Compound; Space group; Functional; Result
Rb₄CoH₆; Im3̄m, #229; DFT (r2SCAN); "NN Co–H separation 1.57 Å; NN Rb–H separation 2.90 Å"
CsBiCo₂Cl₈; R3̄, #148; r2SCAN+U+rVV10; "NN Co–Cl separation 2.20 Å; NN Bi–Cl separation 2.72 Å; NN Cs–Cl separation 3.67 Å"
barium hexafluorotitanate; R3̄m, #166; DFT (r2SCAN); "NN Ti–F separation 1.87 Å; NN Ba–F separation 2.79 Å"
Ni₂Ir; I4/mmm, #139; DFT (r2SCAN); "distance between nearest nickel atoms 2.50 Å; NN Ni–Ir separation 2.58 Å"
AgPSe4; C2/c; r2SCAN+rVV10; "NN P–Se separation 2.14 Å; NN Ag–Se separation 2.63 Å"
La₆Ag₃Ga; P2₁/m, #11; DFT (r2SCAN); "NN La–Ag separation 3.00 Å; NN La–Ga separation 3.09 Å"
Ba₆Sb₂AsTe; P2₁/c, #14; r2SCAN+rVV10; "NN Ba–As separation 3.18 Å; NN Ba–Te separation 3.39 Å; NN Ba–Sb separation 3.51 Å"
SrMn₂S₄; Fdd2, #43; DFT (r2SCAN); "NN Mn–S separation 2.31 Å; NN Sr–S separation 2.87 Å"
Cs₂NaUOF₅; I4mm, #107; r2SCAN+U; "NN U–O separation 1.95 Å; NN U–F separation 2.26 Å; NN Na–F separation 2.33 Å; NN Cs–F separation 3.22 Å"
CsK₅O₂I₂; Cmmm, #65; r2SCAN+rVV10; "NN K–O separation 2.63 Å; NN Cs–O separation 2.86 Å; NN K–I separation 3.66 Å"
NaCu2TeCl8; P-1; r2SCAN+rVV10; "NN Cu–Cl separation 2.22 Å; NN Te–Cl separation 2.51 Å; NN Na–Cl separation 2.72 Å"
Rb4PoS; R-3m; r2SCAN+rVV10; "NN Rb–S separation 3.30 Å; NN Rb–Po separation 3.63 Å"
C₁₃H₁₃FN₂O₃; P1̄, #2; r2SCAN+rVV10; "NN H–N separation 1.02 Å; NN C–H separation 1.08 Å; NN C–N separation 1.16 Å; NN C–O separation 1.23 Å; NN C–F separation 1.35 Å; distance between nearest carbon atoms 1.38 Å"
CuTaNbTe4; Pm; DFT (r2SCAN); "NN Cu–Te separation 2.57 Å; NN Nb–Te separation 2.74 Å; NN Ta–Te separation 2.76 Å"
Nb₂WSe₂S₄; Cm, #8; r2SCAN+rVV10; "NN Nb–S separation 2.47 Å; NN W–Se separation 2.53 Å"
Fe₂Ni₃Rh₄; C2/m, #12; DFT (r2SCAN); "NN Fe–Rh separation 2.54 Å; distance between nearest nickel atoms 2.54 Å; NN Fe–Ni separation 2.55 Å"
Pd₃GaAs; Pmc2₁, #26; DFT (r2SCAN); "NN Pd–As separation 2.45 Å; NN Pd–Ga separation 2.50 Å"
PdPt₂Se₆; P3̄1m, #162; r2SCAN+rVV10; "NN Pt–Se separation 2.51 Å; NN Pd–Se separation 2.53 Å"
Ba₂Ag₆As₅; I4/mmm, #139; DFT (r2SCAN); "distance between nearest arsenic atoms 2.51 Å; NN Ag–As separation 2.72 Å; NN Ba–As separation 3.44 Å"
PtBi2; P31m; r2SCAN+rVV10; NN Pt–Bi separation 2.74 Å
BaV(SO₄)₂; R3̄, #148; r2SCAN+U; "NN S–O separation 1.48 Å; NN V–O separation 2.15 Å; NN Ba–O separation 2.89 Å"
InSnSe₂; I4mm, #107; r2SCAN+rVV10; "NN In–Se separation 2.79 Å; NN Sn–Se separation 2.81 Å"
Ba3BiSb; P21/c; r2SCAN+rVV10; "NN Ba–Sb separation 3.36 Å; NN Ba–Bi separation 3.55 Å"
C8H7NO6; P21/m; r2SCAN+rVV10; "NN H–O separation 0.98 Å; NN H–N separation 1.05 Å; NN C–H separation 1.08 Å; NN C–O separation 1.21 Å; distance between nearest carbon atoms 1.38 Å"
PdPt₄Se₈; R3̄m, #166; DFT (r2SCAN); "NN Pt–Se separation 2.50 Å; NN Pd–Se separation 2.69 Å"
Rb2MnFeBr6; C2/m; r2SCAN+U+rVV10; "NN Fe–Br separation 2.57 Å; NN Mn–Br separation 2.64 Å; NN Rb–Br separation 3.46 Å"
WPt₆Cu; P4/mmm, #123; DFT (r2SCAN); "distance between nearest platinum atoms 2.74 Å; NN W–Pt separation 2.74 Å; NN Pt–Cu separation 2.76 Å"
Ag(OH)F; P2₁2₁2₁, #19; DFT (r2SCAN); "NN O–H separation 1.00 Å; NN H–F separation 1.57 Å; NN Ag–F separation 2.12 Å"
Sc₃IrGa₅; P6̄2m, #189; DFT (r2SCAN); "distance between nearest gallium atoms 2.57 Å; NN Ir–Ga separation 2.61 Å; NN Sc–Ir separation 2.76 Å"
KYCu₂P₂; P3̄m1, #164; DFT (r2SCAN); "NN Cu–P separation 2.31 Å; NN Y–P separation 2.93 Å; NN K–Cu separation 3.38 Å"
Am(SO4)2·4H2O; Fddd; r2SCAN+rVV10; "NN H–O separation 0.98 Å; NN S–O separation 1.47 Å; NN Am–O separation 2.30 Å"
HfIr₃Ga₂; P4/mmm, #123; DFT (r2SCAN); "NN Ir–Ga separation 2.61 Å; NN Hf–Ir separation 2.85 Å"